Computed values

Li2Co12As7 (P-6)
functional: GGA-PBE
net moment: 0.1 μB per atom

KLiMoCl6 (F-43m)
functional: GGA-PBEsol
net moment: 0.2 μB per atom

ScFe4Al4Sn4 (Fmm2)
functional: GGA-PBE
net moment: 0.0 μB per atom

V2Cl3Br3, sheet
functional: PBEsol+U
net moment: 0.5 μB per atom

TaNbCo4 (P-3m1)
functional: PW91
net moment: 0.3 μB per atom

NiPt2 (Fm-3m)
functional: revPBE
net moment: 0.6 μB per atom

Heusler Ni2MnIn
functional: r2SCAN meta-GGA
net moment: 1.2 μB per atom
measured: saturation moment per atom = 1.11 μB (L2_1)

TiTaO4 (Cmmm), +0.5% (100) biaxial strain
functional: DFT-LDA
net moment: 0.0 μB per atom

LaMnCo (Imma), +3% (001) biaxial strain
functional: GGA-PBEsol
net moment: 1.1 μB per atom

LiMnF3 (R-3), -1% (11-20) biaxial strain
functional: r2SCAN meta-GGA
net moment: 0.0 μB per atom

Cr2SnO5 (Cmc21)
functional: r2SCAN meta-GGA
net moment: 0.8 μB per atom

La2MnFeO6 (R-3), uniaxial strain ε = +1% along [0001]
functional: DFT-LDA
remark: not the ground state
net moment: 0.1 μB per atom

Sr2CaCr6O12 (P-6)
functional: PBE+U
net moment: 0.9 μB per atom

V6O7F5 (Amm2), ordering with Amm2 symmetry, 60% of pairs unlike
functional: WC
net moment: 0.6 μB per atom

Sr2FeO3F (P4/nmm), (001)-plane biaxial strain: +1%, cell clamped out of plane
functional: GGA-PBE
net moment: 0.6 μB per atom

C14 TiFe2, uniaxial strain ε = +3% along [11-20]
functional: r2SCAN meta-GGA
remark: doubtful
net moment: 1.1 μB per atom

MnHg2Te3 (Cm)
functional: optB86b-vdW+U
net moment: 0.0 μB per atom

FeO (ferrous oxide) (Fm-3m), initial structure: rock salt
functional: GGA-PBEsol
net moment: 2.0 μB per atom

NaFeSe2 (C2221)
functional: HSEsol
net moment: 0.0 μB per atom

Fe2Ni (I4/mmm), at a pressure of 4.5 GPa
functional: r2SCAN meta-GGA
net moment: 2.1 μB per atom

Y2Co12Ge7 (P-6)
functional: GGA-PBE
net moment: 0.1 μB per atom

Mn4SeTe3 (P4mm)
functional: PBE+D3(BJ)
remark: not the ground state
net moment: 0.8 μB per atom

Co5Ni3SiGe3 (P3m1), at a pressure of 12 GPa
functional: RPBE
net moment: 0.1 μB per atom

R-phase BFO
functional: LDA+U
net moment: 0.0 μB per atom
measured: BiFeO3 (perovskite): saturation moment per atom = 0.01 μB (in a saturating field, 5 K, weak ferromagnetism of canted antiferromagnet, epitaxial film, SQUID magnetometry)